Computed values

Q: What does SCAN give for Hf$_2$Zr$_2$CN$_3$ (R$\bar{3}$m, no. 166)?
A: The density of states within about 0.4 eV of the Fermi level is 0.245 states/eV per atom.

Q: What does DFT-LDA give for a sheet of WMo2S2Se4?
A: The electron affinity is 4.2 eV.

Task: estimate the DFT (PBE) result for the (001) surface of rutile HfO2 (P42/mnm) (6.4 Å film).
Answer: surface energy 1.7 J/m2

Q: What does rVV10 give for substitutional silicon on the antimony site (site 1 of 2) in Ge$_3$Sb$_2$Se$_6$ (Cm, no. 8) (substituted fraction x = 1/6)?
A: The density of states within about 0.4 eV of the Fermi level is 0.149 states/eV per atom.

Q: What does MACE-MPA-0+D3(BJ) (machine-learned potential) give for a two-dimensional structure of Janus SnSSe (P3m1, no. 156) (thickness of 4 layers)?
A: The cleavage energy is 0.4 J/m2.

Q: What does DFT (PBEsol) give for Hf4ZrN5 (R-3m)?
A: The density of states within about 0.4 eV of the Fermi level is 0.307 states/eV per atom.

Q: What does hybrid DFT (HSE06) give for a two-dimensional structure of MoS$_2$ (biaxially strained in-plane by -2.4%)?
A: The ionization energy is 6.3 eV.

Q: What does DFT (PBEsol) give for a neutral germanium-on-silicon antisite defect (next to 2 C) in Si$_2$CGe (P$\bar{4}$m2, no. 115) (32-atom simulation cell)?
A: The largest shift of a host atom is 0.086 Å.